compound, case, theory, remark, quadrupole coupling C_Q of ²H [MHz], field-gradient asymmetry η
amorphous indium zinc oxide with an atomic In:Zn ratio of 1:3, "H atom (neighbours Zn at 1.65 Å (which has 3 O), Zn at 1.78 Å (3 O); nearest O at 2.70 and 2.90 Å) at an O vacancy holding one H (charge +1; as H on metal; the missing O was bonded to 1 In and 3 Zn; nearest metals Zn at 2.0 Å, Zn at 2.1 Å, In at 2.4 Å, Zn at 2.8 Å and Zn at 3.4 Å)", LAK on r²SCAN geometries, "such values missed their lab check, which had only other elements; a learned potential made the glass; the sign means little, as η is near 1", -0.041, 0.98
amorphous indium zinc oxide with an atomic In:Zn ratio of 1:2, "H atom (of a hydroxyl; nearest O at 0.993 and 1.74 Å; its O has Zn at 2.07 Å (which has 5 O), In at 2.25 Å (5 O), In at 2.26 Å (4 O)) at interstitial H (charge -1; as a hydroxyl; nearest metals Zn at 2.4 Å, Zn at 2.4 Å, Zn at 2.4 Å, Zn at 2.4 Å and In at 2.5 Å)", r²SCAN, "such values missed their lab check, which had only other elements; a learned potential made the glass; it may ionize in a larger cell; metals trap two of the electrons, and in HSE06 such forms are almost never as stable as charge +1", 0.208, 0.01
amorphous In-Ga oxide (In:Ga = 2:1), "H atom (neighbours Ga at 1.53 Å (which has 3 O); nearest O at 2.59 and 2.63 Å) at interstitial H (charge -1; as H on metal; nearest metals Ga at 1.5 Å, In at 2.5 Å, Ga at 2.6 Å, Ga at 3.1 Å and In at 3.4 Å)", r²SCAN, "such values missed their lab check, which had only other elements; a learned potential made the glass; usually not the lowest form at this charge; includes a lasting rearrangement of the glass", 0.084, 0.08
amorphous In-Ga oxide (In:Ga = 3:1), "H atom (neighbours Ga at 1.86 Å (which has 4 O), In at 1.96 Å (5 O), In at 2.20 Å (5 O); nearest O at 2.46 and 2.52 Å) at an O vacancy holding two H (charge +2; as one H on metal and a hydroxyl; the missing O was bonded to 3 In and 1 Ga; nearest metals Ga at 2.0 Å, In at 2.1 Å, In at 2.2 Å, In at 2.4 Å and In at 3.6 Å)", LAK on r²SCAN geometries, "such values missed their lab check, which had only other elements; a learned potential made the glass", -0.026, 0.78
amorphous In-Ga-Zn-O (In:Ga:Zn = 1:2:1), "H atom (neighbours Zn at 1.60 Å (which has 3 O), Zn at 1.73 Å (3 O); nearest O at 2.74 and 2.92 Å) at an O vacancy holding one H (charge -1; as H on metal; the missing O was bonded to 1 In and 2 Zn; nearest metals Zn at 1.7 Å, Zn at 1.9 Å, In at 2.3 Å, Ga at 3.3 Å and Ga at 3.7 Å)", LAK on r²SCAN geometries, "such values missed their lab check, which had only other elements; a learned potential made the glass; metals trap two of the electrons, and in HSE06 such forms are almost never as stable as charge +1", 0.066, 0.52
amorphous In-Ga-Zn-O (In:Ga:Zn = 1:4:1), "H atom (of a hydroxyl; nearest O at 0.983 and 1.62 Å; its O has Ga at 1.96 Å (which has 6 O), Zn at 2.01 Å (4 O), Ga at 2.13 Å (5 O)) at interstitial H (charge -1; as a hydroxyl; nearest metals Zn at 2.4 Å, Ga at 2.4 Å, Ga at 2.4 Å, Ga at 2.5 Å and Ga at 2.7 Å)", HSE06 on r²SCAN geometries, "such values missed their lab check, which had only other elements; a learned potential made the glass; metals trap two of the electrons, and in HSE06 such forms are almost never as stable as charge +1; includes a lasting rearrangement of the glass", 0.222, 0.01
amorphous In-Zn oxide (In:Zn = 2:1), "H atom (neighbours Zn at 1.71 Å (which has 3 O), In at 1.88 Å (5 O); nearest O at 2.60 and 2.64 Å; H at 2.26 Å) at an O vacancy holding two H (charge 0; as two H on metals; the missing O was bonded to 2 In and 2 Zn; nearest metals Zn at 2.1 Å, In at 2.3 Å, In at 2.5 Å, In at 3.0 Å and Zn at 3.3 Å)", HSE06 on r²SCAN geometries, "such values missed their lab check, which had only other elements; a learned potential made the glass; includes a lasting rearrangement of the glass", 0.060, 0.29
amorphous gallium zinc oxide with an atomic Ga:Zn ratio of 1:1, "H atom (neighbours Ga at 1.65 Å (which has 2 O), Zn at 1.73 Å (3 O); nearest O at 2.62 and 2.63 Å) at an O vacancy holding one H (charge -1; as H on metal; the missing O was bonded to 2 Ga and 1 Zn; nearest metals Ga at 1.2 Å, Ga at 1.7 Å, Zn at 2.7 Å, Ga at 3.5 Å and Zn at 3.6 Å)", LAK on r²SCAN geometries, "such values missed their lab check, which had only other elements; a learned potential made the glass; metals trap two of the electrons", 0.082, 0.25
amorphous InGaZnO4, "H atom (neighbours Zn at 1.58 Å (which has 3 O), Ga at 1.96 Å (3 O); nearest O at 2.41 and 2.70 Å) at an O vacancy holding one H (charge -1; as H on metal; the missing O was bonded to 2 Ga and 1 Zn; nearest metals Ga at 1.5 Å, Ga at 1.5 Å, Zn at 2.0 Å, Zn at 3.8 Å and In at 3.8 Å)", r²SCAN, "such values missed their lab check, which had only other elements; a learned potential made the glass; metals trap two of the electrons, and in HSE06 such forms are almost never as stable as charge +1", 0.058, 0.34
amorphous In-Ga-Zn-O (In:Ga:Zn = 3:1:1), "H atom (of a hydroxyl; nearest O at 0.969 and 2.29 Å; its O has Zn at 1.94 Å (which has 4 O), In at 2.29 Å (5 O), In at 2.33 Å (6 O)) at interstitial H (charge +1; as a hydroxyl; nearest metals Zn at 2.3 Å, Zn at 2.5 Å, In at 2.6 Å, In at 2.8 Å and In at 2.8 Å)", LAK on r²SCAN geometries, "such values missed their lab check, which had only other elements; a learned potential made the glass; includes a lasting rearrangement of the glass", 0.288, 0.06
amorphous In-Ga-Zn-O (In:Ga:Zn = 2:3:1), "H atom (neighbours Ga at 1.76 Å (which has 4 O), Zn at 1.84 Å (2 O), Ga at 1.92 Å (4 O); nearest O at 2.36 and 2.42 Å) at an O vacancy holding one H (charge -1; as H on metal; the missing O was bonded to 1 In, 2 Ga and 1 Zn; nearest metals Zn at 1.6 Å, Ga at 2.0 Å, Ga at 2.1 Å, In at 2.5 Å and Ga at 2.9 Å)", LAK on r²SCAN geometries, "such values missed their lab check, which had only other elements; a learned potential made the glass; it may ionize in a larger cell; metals trap two of the electrons, and in HSE06 such forms are almost never as stable as charge +1", -0.041, 0.30
amorphous In-Ga-Zn-O (In:Ga:Zn = 1:1:4), "H atom (of a hydroxyl; nearest O at 0.965 and 2.49 Å; its O has Zn at 1.93 Å (which has 4 O), In at 2.22 Å (7 O)) at interstitial H (charge -1; as a hydroxyl; nearest metals Zn at 2.5 Å, In at 2.6 Å, Zn at 2.9 Å, In at 2.9 Å and Zn at 3.4 Å)", HSE06 on r²SCAN geometries, "such values missed their lab check, which had only other elements; a learned potential made the glass; metals trap two of the electrons, and in HSE06 such forms are almost never as stable as charge +1; includes a lasting rearrangement of the glass", 0.308, 0.07
amorphous In-Ga-Zn oxide (In:Ga:Zn = 2:1:3), "H atom (neighbours Zn at 1.74 Å (which has 2 O), Zn at 1.79 Å (3 O), Zn at 2.09 Å (4 O), Zn at 2.17 Å (4 O); nearest O at 2.51 and 2.59 Å) at an O vacancy holding one H (charge -1; as H on metal; the missing O was bonded to 1 In and 2 Zn; nearest metals Zn at 1.2 Å, In at 1.8 Å, Zn at 2.0 Å, Zn at 3.2 Å and Zn at 3.3 Å)", r²SCAN, "such values missed their lab check, which had only other elements; a learned potential made the glass; it may ionize in a larger cell; metals trap two of the electrons, and in HSE06 such forms are almost never as stable as charge +1", -0.034, 0.60
amorphous In-Ga-Zn-O (In:Ga:Zn = 1:3:6), "H atom (neighbours Zn at 1.65 Å (which has 4 O), Zn at 1.70 Å (3 O); nearest O at 2.32 and 2.54 Å) at interstitial H (charge -1; as H on metal; nearest metals Zn at 1.7 Å, Zn at 1.7 Å, Ga at 2.9 Å, Zn at 3.1 Å and Ga at 3.4 Å)", LAK on r²SCAN geometries, "such values missed their lab check, which had only other elements; a learned potential made the glass; usually not the lowest form at this charge; the sign means little, as η is near 1", 0.043, 0.98
In2O3 (amorphous), "H atom (of a hydroxyl; nearest O at 0.968 and 2.20 Å; its O has In at 2.08 Å (which has 4 O), In at 2.31 Å (5 O)) at interstitial H (charge -1; as a hydroxyl; nearest metals In at 2.7 Å, In at 2.8 Å, In at 2.9 Å, In at 3.2 Å and In at 3.7 Å)", HSE06 on r²SCAN geometries, "such values missed their lab check, which had only other elements; a learned potential made the glass; metals trap two of the electrons, and in HSE06 such forms are almost never as stable as charge +1", 0.293, 0.02
amorphous In-Ga-Zn-O (In:Ga:Zn = 4:1:1), "H atom (of a hydroxyl; nearest O at 0.969 and 2.29 Å; its O has Zn at 2.06 Å (which has 4 O), In at 2.28 Å (6 O), In at 2.32 Å (5 O)) at interstitial H (charge -1; as a hydroxyl; nearest metals Zn at 2.4 Å, In at 2.6 Å, In at 2.7 Å, In at 3.0 Å and In at 3.3 Å)", HSE06 on r²SCAN geometries, "such values missed their lab check, which had only other elements; a learned potential made the glass; metals trap two of the electrons, and in HSE06 such forms are almost never as stable as charge +1; includes a lasting rearrangement of the glass", 0.294, 0.04